| Compound | Symmetry | Case | Theory | Remark | Result | measured |
|---|---|---|---|---|---|---|
| Ir3Pt | Pm-3m | - | DFT (PBEsol) | - | DOS within ~0.4 eV of E_F 1.213 states/eV per atom; intraband plasma frequency ω_p (isotropic average) 9.482 eV; direction-averaged ρλ 3.624 10⁻¹⁶ Ω m²; alloy formation energy referenced to the Fm-3m phases of platinum and iridium 91.28 meV atom⁻¹ | - |
| orthorhombic SrF2 | - | (010) surface plane, 7.5-Å-thick slab | DFT (PBEsol) | - | E_vac − E_CBM 1.11 eV | - |
| NaLiN2O6 | R-3, rhombohedral | - | DFT (PBEsol) | - | bulk modulus B 36 GPa | - |
| ZrTaN2 | C2/m | - | DFT (r2SCAN) | - | DOS within ~0.2 eV of E_F 0.305 states/eV per atom | - |
| theta-Al2Cu | - | point defect Ga_{Al}, 1 out of 16 | DFT (PBE) | - | unit cell dimension a 6.063 Å; c-axis length 4.889 Å; average distance from the dopant site to its 15 nearest neighbors 2.959 Å; volume change per atom 0.342 % | - |
| W2Mo intermetallic | Fmmm, orthorhombic | (001) surface plane, 6.7-Å-thick slab | DFT (PBEsol) | - | theoretical energy gap 0.00 eV | - |
| SiO2 | - | (001) film, about 8 Å thick | hybrid DFT (HSE06) | - | theoretical energy gap 4.29 eV | - |
| OsSbSe | P2_1/c, monoclinic | - | DFT (PBEsol) | - | average volume per atom 19.8 Å³/atom | - |
| A-type Y2O3 | P-3m1 | (0001) surface, 17.4 Å film | DFT (r2SCAN) | - | E_vac − E_CBM 1.73 eV | Y2O3 (Ia-3): electron affinity = 1.84 eV |
| CuPt-ordered InAlP2 | - | point defect Si_{Al}, 1 out of 7 | DFT (PBE) | doubtful | total magnetization of the cell 0.254 Bohr magnetons; maximum spin magnetic moment on a single atom 0.018 Bohr magnetons | - |
| lutetium telluride (Lu8Te) | P-62m, hexagonal | point defect La_{Lu} (13-fold site), 1 out of 24 | DFT (PBE) | - | DOS within ~0.4 eV of E_F 1.081 states/eV per atom | - |
| Ga2Al3P3As2 | Imm2, orthorhombic | - | PET-MAD-S 1.6 (machine-learned potential) | - | bulk modulus B 73 GPa | - |
| Ti2CN | P4/mmm, tetragonal | (110) surface plane, 6.4-Å-thick slab | DFT (PBEsol) | - | work function Φ 3.56 eV | - |
| TaNbCN | P3m1, trigonal | - | PET-OMAD-S (machine-learned potential) | - | Voigt–Reuss–Hill shear modulus 172.1 GPa; VRH-averaged elastic modulus E 434.7 GPa; elastic stiffness constant C11 555.5 GPa; elastic stiffness constant C12 201.4 GPa; elastic stiffness constant C13 166.6 GPa; elastic stiffness constant C33 575.8 GPa | - |
| alpha-cristobalite-like CO2 | - | (001) surface plane, 9.9-Å-thick slab | BLYP | - | E_vac − E_CBM 3.53 eV | - |
| indium gallium sulfide (In3GaS4) | Pm, monoclinic | - | DFT (PBEsol) | - | enthalpy of formation -0.54 eV per atom | - |
| Janus SnSSe | - | two-dimensional structure, 2 layers thick | hybrid DFT (HSE06) | doubtful | E_vac − E_CBM 5.38 eV | - |
| theta-TaN | - | (11-20) surface plane, 8.8-Å-thick slab | PET-OMat-S (machine-learned potential) | - | specific surface energy 2.58 J/m2 | - |
| GeBiSbTe4 | R3m | sheet, 1 layer | DFT (r2SCAN) | doubtful | E_vac − E_CBM 4.05 eV | - |
| BaHfSbBi | R3m, rhombohedral | point defect Ba_{Hf}[0], supercell size: 28 atoms | DFT (PBE) | - | average displacement of first-nearest-neighbor atoms away from the defect site 0.343 Å; maximum host-atom displacement Δr_max 0.371 Å | - |
| PbGeO4 | Pmn2_1, orthorhombic | point defect Ge_{Pb}[0], 24-site supercell, all Δμ = 0 relative to the elemental phases | PET-OMat-S (machine-learned potential) | - | formation energy -2.18 eV | - |
| Pt4SSe4Te3 | Pm, monoclinic | - | rev-vdW-DF2 | - | avg. distance from Pt to its 6 NNs 2.655 Å | - |
| SiC | Cm | - | MS2 | - | theoretical largest spacing between adjacent energy levels near the Fermi level 1.019 eV; theoretical HOMO-LUMO energy gap ΔE_HL 1.019 eV | SiC (2H, P63mc): band gap = 3.3 eV (indirect) |
| zirconium tin sulfide (ZrSnS4) | - | two-dimensional structure | MS2 | - | ionization energy 6.93 eV | - |
| indium aluminum antimonide (InAl4Sb5) | P1, triclinic | point defect V_{Al}[0] (site 4 of 4), supercell size: 30 atoms | hybrid DFT (HSE06) | doubtful: the step to a band edge, which was taken from another method's bands, may not hold here | theoretical HOMO-LUMO energy gap ΔE_HL 0.000 eV | - |
| SiGe2S6 | C2, monoclinic | - | WC | doubtful: it includes the strain energy of another functional's geometry | formation energy referenced to the P3221 phases of SiS2 and GeS2 -1.691 meV atom⁻¹ | - |
| barium cadmium arsenide (Ba3Cd2As4) | C2/m, monoclinic | (010) surface plane, 9.3-Å-thick slab | DFT (PBE) | - | ionization energy 3.11 eV | - |
| MnBi2Te4 | - | sheet, under +0.8% of biaxial strain in its plane | WC | - | E_vac − E_CBM 3.94 eV | - |
| cadmium telluride (CdTe) | - | (10-10)-oriented film, ca. 12 Å thick, outermost tellurium exchanged for sulfur | DFT (PBE) | - | E_vac − E_CBM 4.57 eV | - |
| CdSnIBr3 | Cm | - | DFT (LDA) | - | harmonic mean of the directional hole effective masses 1.107 mₑ | - |
| lanthanum yttrium oxide (LaYO3) | P3m1, trigonal | point defect Cd_{Y}, 1 out of 6 | DFT (PBEsol) | - | substitution energy 8.17 eV | - |
| Ga2SeS | R3m, rhombohedral | two-dimensional structure, 3 layers thick | MACE-MPA-0+D3(BJ) (machine-learned potential) | - | cleaving energy 0.33 J/m2 | - |